| compound | system | functional | remark | isotropic ¹⁷O hyperfine constant a_iso [MHz] | oxygen-17 principal hyperfine parameter A of smallest magnitude [MHz] | intermediate-magnitude principal value of the ¹⁷O hyperfine tensor [MHz] | largest-magnitude principal value of the ¹⁷O hyperfine tensor [MHz] |
|---|---|---|---|---|---|---|---|
| amorphous InGaZnO4 quenched at 3 K/ps | O atom (neighbours Ga at 1.79 Å (which has 3 O), Ga at 1.88 Å (5 O), In at 2.26 Å (6 O); 3.21 Å from the defect) at an O vacancy (charge +1; the missing O was bonded to 2 Ga and 2 Zn; nearest metals Ga at 1.8 Å, Zn at 2.0 Å, Zn at 2.3 Å, Ga at 2.4 Å and Ga at 3.6 Å) | LAK on r2SCAN geometries | not checked against measurements; a learned potential made the glass; this form is never the stable one in HSE06 | -52.3 | -42.4 | -42.7 | -71.9 |